When HfSiTe (P4/nmm) is measured, the density is 8.47 g/cm³ (calculated from lattice parameters). According to r²SCAN+rVV10, hafnium silicon telluride in P4/nmm has a crystal density of 8.35 g/cm³, a cohesive energy (E_coh) of 5.48 eV per atom and a N(EF) of 0.206 per eV per atom. According to r2SCAN, LiAgO2 in Cmme has a crystal density of 5.42 g/cm³, an energy above the lowest-energy combination of other phases of 40 meV atom⁻¹ and a cohesive energy (E_coh) of 3.39 eV per atom. According to r2SCAN, MgNb2B6 in P6/mmm has a crystal density of 5.41 g/cm³, an energy above the lowest-energy combination of other phases of 32 meV atom⁻¹, a cohesive energy (E_coh) of 6.34 eV per atom and a N(EF) of 0.29 per eV per atom. At the r2SCAN level, Ba2Ca2Hf2O7(O2) in P21 shows a crystal density of 6.32 g/cm³, an energy above the lowest-energy combination of other phases of 99 meV atom⁻¹ and a cohesive energy (E_coh) of 6.30 eV per atom. At the r2SCAN level, sodium orthoplumbate in P-1 shows a crystal density of 4.34 g/cm³, an energy above the lowest-energy combination of other phases of 22 meV atom⁻¹ and a cohesive energy (E_coh) of 3.49 eV per atom. Experimentally, ZrSnTe (P4/nmm) has a density of 7.826 g/cm³ (tetragonal, calculated from X-ray cell). At the r2SCAN level, ZrSnTe in P4/nmm shows a crystal density of 7.61 g/cm³, a cohesive energy (E_coh) of 4.52 eV per atom and a N(EF) of 0.221 per eV per atom. At the r2SCAN level, Rh7Ga8 in Pm-3m shows a crystal density of 10.00 g/cm³, a cohesive energy (E_coh) of 4.72 eV per atom and a N(EF) of 0.279 per eV per atom. At the r2SCAN level, LiTa2CS2 in P-3m1 shows a crystal density of 8.61 g/cm³, an energy above the lowest-energy combination of other phases of 27 meV atom⁻¹, a cohesive energy (E_coh) of 6.34 eV per atom and a N(EF) of 0.20 per eV per atom. According to r2SCAN, LaCuGe in P63/mmc has a crystal density of 6.91 g/cm³, an energy above the lowest-energy combination of other phases of -58 meV atom⁻¹, a cohesive energy (E_coh) of 4.65 eV per atom and a N(EF) of 0.19 per eV per atom. At the r²SCAN+U level, Hg2CrO5 in P21/m shows a crystal density of 7.00 g/cm³ and an energy above the lowest-energy combination of other phases of 104 meV atom⁻¹. At the r2SCAN level, LiYS2 in R-3m shows a crystal density of 3.25 g/cm³, an energy above the lowest-energy combination of other phases of -46 meV atom⁻¹ and a cohesive energy (E_coh) of 5.02 eV per atom. At the r²SCAN+rVV10 level, LiZn2InO4 in I-4 shows a crystal density of 5.41 g/cm³, an energy above the lowest-energy combination of other phases of 61 meV atom⁻¹ and a cohesive energy (E_coh) of 4.15 eV per atom. At the r2SCAN level, LaY2Cu4 in Immm shows a crystal density of 6.37 g/cm³, an energy above the lowest-energy combination of other phases of 20 meV atom⁻¹, a cohesive energy (E_coh) of 4.17 eV per atom and a N(EF) of 0.68 per eV per atom. At the r2SCAN level, Cs2Na3InO4 in Ibam shows a crystal density of 4.34 g/cm³, an energy above the lowest-energy combination of other phases of 45 meV atom⁻¹ and a cohesive energy (E_coh) of 3.32 eV per atom. At the r2SCAN level, double perovskite Ba2MgTeO6 shows a crystal density of 6.44 g/cm³, an energy above the lowest-energy combination of other phases of -77 meV atom⁻¹ and a cohesive energy (E_coh) of 5.03 eV per atom. According to r²SCAN+rVV10, MgZn2S3 in Cmc21 has a crystal density of 3.41 g/cm³, an energy above the lowest-energy combination of other phases of 28 meV atom⁻¹ and a cohesive energy (E_coh) of 3.59 eV per atom. According to r2SCAN, TbCoC2 in Amm2 has a crystal density of 8.37 g/cm³, an energy above the lowest-energy combination of other phases of 9 meV atom⁻¹ and a N(EF) of 0.34 per eV per atom. According to r2SCAN, SmCuGa3 in I4mm has a crystal density of 7.80 g/cm³, an energy above the lowest-energy combination of other phases of -32 meV atom⁻¹ and a N(EF) of 0.28 per eV per atom. According to r2SCAN, Li2ZnIn2O5 in Cm has a crystal density of 6.10 g/cm³ and a cohesive energy (E_coh) of 4.22 eV per atom. At the r2SCAN level, NiIn2 in P4/mmm shows a crystal density of 8.19 g/cm³, a cohesive energy (E_coh) of 3.29 eV per atom and a N(EF) of 0.46 per eV per atom. According to r2SCAN, TiCu2Si2 in Immm has a crystal density of 5.95 g/cm³, a cohesive energy (E_coh) of 4.67 eV per atom and a N(EF) of 0.239 per eV per atom. At the r²SCAN+rVV10 level, KMg2Pt in Cmcm shows a crystal density of 4.38 g/cm³, an energy above the lowest-energy combination of other phases of 194 meV atom⁻¹, a cohesive energy (E_coh) of 3.00 eV per atom and a N(EF) of 0.43 per eV per atom. According to r²SCAN+rVV10, GaHfTe in P4/nmm has a crystal density of 9.83 g/cm³, an energy above the lowest-energy combination of other phases of 96 meV atom⁻¹, a cohesive energy (E_coh) of 4.73 eV per atom and a N(EF) of 0.42 per eV per atom. Experiment gives MgI2 (P-3m1) a density of 4.43 g/cm³ (observed density) and a cohesive energy of 2.52 eV per atom (heats of formation). At the r²SCAN+rVV10 level, CdI2-type magnesium iodide shows a crystal density of 4.49 g/cm³, an energy above the lowest-energy combination of other phases of -654 meV atom⁻¹ and a cohesive energy (E_coh) of 2.80 eV per atom. According to r2SCAN, BaPd2Si in Pnma has a crystal density of 6.76 g/cm³, an energy above the lowest-energy combination of other phases of 4 meV atom⁻¹, a cohesive energy (E_coh) of 4.48 eV per atom and a N(EF) of 0.28 per eV per atom. At the r²SCAN+rVV10 level, BeCN2 in Pmc21 shows a crystal density of 2.06 g/cm³ and a cohesive energy (E_coh) of 5.90 eV per atom. At the r2SCAN level, Sc3Mg2Hf2Al13 in P4/mmm shows a crystal density of 4.22 g/cm³, an energy above the lowest-energy combination of other phases of 35 meV atom⁻¹, a cohesive energy (E_coh) of 4.15 eV per atom and a N(EF) of 0.35 per eV per atom. According to r2SCAN, FeRuP in Pnma has a crystal density of 8.82 g/cm³, an energy above the lowest-energy combination of other phases of 33 meV atom⁻¹, a cohesive energy (E_coh) of 5.18 eV per atom and a N(EF) of 0.51 per eV per atom. At the PBE level, KAuGe in P63/mmc shows a crystal density of 5.78 g/cm³, a cohesive energy (E_coh) of 2.73 eV per atom and a N(EF) of 0.74 per eV per atom. At the PBE level, inverse perovskite Ce3InN (no spin) shows a crystal density of 7.70 g/cm³, a cohesive energy (E_coh) of 4.93 eV per atom and a N(EF) of 3.55 per eV per atom. At the r²SCAN+rVV10 level, Na2PtGa in F-43m shows a crystal density of 7.46 g/cm³, an energy above the lowest-energy combination of other phases of 185 meV atom⁻¹, a cohesive energy (E_coh) of 3.07 eV per atom and a N(EF) of 0.41 per eV per atom. According to r²SCAN+D4, B4O5S in P1 has a crystal density of 2.03 g/cm³.